First-principles data

r2SCAN meta-GGA predicts that B diffusion along the coincidence interface of Rh(111) with TiN(001) (16:11 coincidence cell, rotation angle 4.3°, TiN strained by 2.4% and -0.8%) (remark: this method missed its lab check; an idealized interface) has a [-101] diffusion activation energy, migration plus any defect formation of 2.01 eV, a [1-21] diffusion activation energy, migration plus any defect formation of 2.01 eV, an activation energy in the easiest direction minus the bulk value of -0.16 eV and an activation energy in the easiest direction minus the bulk value, plus the segregation energy of -1.21 eV.
r2SCAN meta-GGA gives bismuth diffusion in bulk face-centered cubic rhodium (remark: this method missed its lab check) a sum of migration energy and any defect formation energy of 3.18 eV.
r2SCAN meta-GGA gives Mg diffusion along the (10-11)[1-210] symmetric tilt grain boundary in hcp Ru (remark: this method missed its lab check) a [1-210] diffusion activation energy, migration plus any defect formation of 3.57 eV, a [10-1-2] diffusion activation energy, migration plus any defect formation of 4.19 eV, an activation energy in the easiest direction minus the bulk value of -1.33 eV and an activation energy in the easiest direction minus the bulk value, plus the segregation energy of -1.63 eV.
rev-vdW-DF2 predicts that C diffusion in the Ir bulk (remark: the same calculation in r2SCAN missed its lab check) has a sum of migration energy and any defect formation energy of 1.57 eV.
DFT (PBEsol) predicts that Mn diffusion along the Σ17 (410)[001] symmetric tilt grain boundary in fcc Cu (remark: the same calculation in r2SCAN missed its lab check) has a [1-40] diffusion activation energy, migration plus any defect formation of 1.85 eV.
RPBE gives Ge diffusion along the coincidence interface of Cu(111) with N-terminated WC-type TaN(0001) (matched at 4:3 surface cells, rotated by 30°, TaN strained by -0.6% and -0.6%) (remark: the same calculation in r2SCAN missed its lab check; an idealized interface) a [-101] diffusion activation energy, migration plus any defect formation of 0.83 eV, a [1-21] diffusion activation energy, migration plus any defect formation of 0.83 eV, an activation energy in the easiest direction minus the bulk value of -0.69 eV and an activation energy in the easiest direction minus the bulk value, plus the segregation energy of -0.74 eV.
r2SCAN meta-GGA predicts that migration of carbon in the plane of the coincidence interface between Ir(111) and the Ti-terminated (111) face of TiN (16:13 coincidence cell, rotation angle 13.9°, TiN strained by 0.8% and 0.8%) (remark: this method missed its lab check; an idealized interface; metastable, as the host can rebuild around the defect) has a [-101] diffusion activation energy, migration plus any defect formation of 2.74 eV, a [1-21] diffusion activation energy, migration plus any defect formation of 2.74 eV, an activation energy in the easiest direction minus the bulk value of 1.19 eV and an activation energy in the easiest direction minus the bulk value, plus the segregation energy of -1.04 eV.